Computed values

| compound | symmetry | functional | electron DOS effective mass [m_0] | effective density of states in the conduction band at 300 K [per cm³] | energy separation to the next conduction band [eV] | valence-band hole effective mass [m_0] | mh* (DOS) [m_0] | effective DOS Nv (T = 300 K) [per cm³] |
|---|---|---|---|---|---|---|---|---|
| tetragonal γ-AlLiO₂ | - | r2SCAN | 0.49 | 8.6e+18 | 3.51 | 3.3 | 3.0 | 1.3e+20 |
| barium samarium niobium oxide Ba₂SmNbO₆ | Fm3̄m | r2SCAN | 5.4 | 3.1e+20 | 0.00 | 2.4 | 7.6 | 5.2e+20 |
| YCuSe2 | P2/m | r2SCAN | 0.41 | 6.7e+18 | 0.57 | 0.70 | 0.73 | 1.6e+19 |
| GaRbSbH | P3m1 | r²SCAN+rVV10 | 0.13 | 1.1e+18 | 2.35 | 0.40 | 1.3 | 3.6e+19 |